Computed values

formula  symmetry  theory  formation energy per atom [eV/atom]
Th3B2C3  Cmmm  r2SCAN+rVV10  -0.53
CoAl5  I4/mcm  DFT-r2SCAN  -0.23
pyrochlore La2Hf2O7  Fd-3m  DFT-HSE06  -3.69
Fe2CoB2 (iron cobalt boride)  P4/mbm  DFT-r2SCAN  -0.23
Y3VO6 (yttrium vanadium oxide)  R-3  DFT-HSE06  -3.49
Sc3TiO6  Ia-3  DFT-r2SCAN  -3.67
Cs2CuMnCl6 (cesium copper manganese chloride)  I4/mmm  DFT-r2SCAN  -1.68
PbY4N3 (lead yttrium nitride)  P63/mmc  DFT-r2SCAN  -1.63